{"formula": "Mo2S3Te", "sg": "#12", "case": "two-dimensional (2D) nanosheet, number of layers: 2", "xc": "r2SCAN+D3(BJ)", "conduction band minimum below the vacuum level [eV]": 4.81}
{"formula": "WMoS3Se", "sg": "C2/m", "case": "sheet, 2 layers", "xc": "vdW-DF-cx", "conduction band minimum below the vacuum level [eV]": 4.44}
{"formula": "BaTiO3(001) slab", "sg": "#11", "case": "thickness t = 12.6 Å", "xc": "HISS", "conduction band minimum below the vacuum level [eV]": 0.89, "experimental value": "BaTiO3 (phase not stated): electron affinity = 3.82 eV (conduction band minimum relative to vacuum)"}
{"formula": "SrV2O6(001) slab", "sg": "#15", "case": "thickness t = 8.4 Å", "xc": "PBEsol", "conduction band minimum below the vacuum level [eV]": 3.92}